First-principles data

At the r2SCAN+rVV10 level, Li2CaGeO4 (I-42m, tetragonal) ((001) in-plane biaxial strain of -1.5%, no out-of-plane cell relaxation) shows a calculated band gap of 5.05 eV.